DFT results

[HSE] Ta2WC3 [I4/mmm], (001) surface, 19.8 Å film: electronic DOS in a window of about ±0.2 eV centered on the Fermi energy = 0.298 states/eV per atom
[HISS] RuNiCu [P3m1], neutral vacant Ni site (Va(Ni)), supercell of 27 atoms: electronic DOS in a window of about ±0.4 eV centered on the Fermi energy = 0.695 states/eV per atom
[r²SCAN] CuAlTe2 [I-42d], Ga atom occupying a Cu lattice site (Ga(Cu)), 1 of 10 replaced: energy of substitution = 1.47 eV
[PET-OMat-S (machine-learned potential)] Sc6RuTe2 [P31m], I atom occupying a Te lattice site (I(Te)), 1 of 6 replaced: energy of substitution = 1.35 eV
[DFT-LDA] RbCl2F [Cm], (010) slab, thickness t = 9.2 Å: electron affinity χ = 3.87 eV
[r²SCAN] Cr2GaC MAX phase [P63/mmc], Ge substituting for C, 1 in 8 (remark: doubtful: the cells may be in different spin or electronic states, so their differences needn't come from the stated change): average distance from the impurity site to the 6 nearest atoms = 2.277 Å, volume change per atom = 11.35 %
[HSEsol] CsRbSb2S4 [C2]: theoretical energy band gap = 2.54 eV
[mBEEF] Sc2ZnAl [P4/mmm], (110) slab, thickness t = 9.3 Å: electronic DOS in a window of about ±0.2 eV centered on the Fermi energy = 0.809 states/eV per atom
[GGA-PBEsol] MoNi5 [F-43m], Ti atom occupying a Mo lattice site (Ti(Mo)), 1 of 4 replaced: electronic DOS in a window of about ±0.4 eV centered on the Fermi energy = 0.957 states/eV per atom
[r2SCAN+D3(BJ)-ATM] SnGe11 [P-4m2], Al atom occupying a Ge lattice site (Al(Ge)) (site 1 of 6), 1 of 44 replaced (remark: doubtful: it includes the strain energy of another functional's geometry): energy of substitution = 0.15 eV
[AM05] ScAlN2 [Pm], P substituting for N (site 3 of 6), 1 in 12: theoretical HOMO-LUMO energy gap ΔEHL = 0.189 eV
[r2SCAN+rVV10] Hf3Co2Zn3 [P31m], Ni substituting for Co, 1 in 6: electronic DOS in a window of about ±0.4 eV centered on the Fermi energy = 0.635 states/eV per atom